Simulation summary

Crystal & System & Functional & Remark & Local moment on the Be atom (charge +1, in its PAW sphere) [μB] \\
\hline
tetragonal BaTiO$_3$ & point defect $\mathrm{Be_{Ti}}$ & DFT-r2SCAN & the perfect host is probably unstable at 0 K; this charge state isn't settled & -0.01 \\